Simulation summary

| Formula | Symmetry | Case | Functional | Remark | Result |
|---|---|---|---|---|---|
| IrO2 | P42/mnm | dissolved Au, rich limits set by the pure elements or spontaneous vacancies, ignoring other compounds | r2SCAN | this method missed its lab check; this route is in doubt | activation energy for Ir-vacancy-mediated diffusion at equilibrium under Ir-rich conditions, referenced to the most stable site 8.34 eV; activation energy for Ir-vacancy-mediated diffusion at equilibrium under O-rich conditions, referenced to the most stable site 5.48 eV |
| IrSi | Pnma | solute Cu atoms, chemical potentials bounded by the elemental phases or spontaneous vacancy formation, competing compounds not considered | optB86b-vdW on r2SCAN geometries | the same calculation in r2SCAN missed its lab check; this route is in doubt | activation energy for Ir-vacancy-mediated diffusion at equilibrium under Ir-rich conditions, referenced to the most stable site 4.47 eV; activation energy for Ir-vacancy-mediated diffusion at equilibrium under Si-rich conditions, referenced to the most stable site 3.18 eV |